We ran GGA-PBE on cubic BaTiO3 (+3% (110) biaxial strain, out-of-plane dimension fixed) and found that its energy relative to the unstrained cell is 26.88 meV/atom and its mean in-plane stress, positive in tension is 10.29 GPa.
When MnFeNi2 in Imm2 (+1% (001) biaxial strain) is calculated with MACE-MPA-0 (machine-learned potential), the energy relative to the unstrained cell is 1.861 meV/atom and the mean in-plane stress, positive in tension is 2.479 GPa.
When CuGaI4 in I-4 (+2.25% (001) biaxial strain, out-of-plane dimension fixed) is calculated with PET-OMAD-S (machine-learned potential), the energy relative to the unstrained cell is 1.390 meV/atom and the mean in-plane stress, positive in tension is 0.258 GPa.
We ran SevenNet-l3i5 (machine-learned potential) on Si2GeO6 in C222 (+0.75% biaxial strain in the (001) plane) and found that its energy relative to the unstrained cell is 0.603 meV/atom and its mean in-plane stress, positive in tension is 0.865 GPa.